DFT results

With r²SCAN, we obtain for parakeldyshite (Na2ZrSi2O7) (300 K) a median free path (heat carriers) of 6.4 nm, a median speed (heat carriers) of 3.1 km/s and a median lifetime (heat carriers) of 2.0 ps.
Calculations on ZnBeTe2 (zinc beryllium telluride) [#115] (300 K) with r²SCAN+rVV10 yield a median free path (heat carriers) of 120 nm, a median speed (heat carriers) of 2.1 km/s and a median lifetime (heat carriers) of 46 ps.